Simulation summary

According to r2SCAN+U, Eu2Cu3Ag6In8 in R-3m has an energy of the trivalent state relative to the divalent state of 1.1 eV per ion and a relative volume decrease for the 2+ → 3+ valence transition of 2.8 %.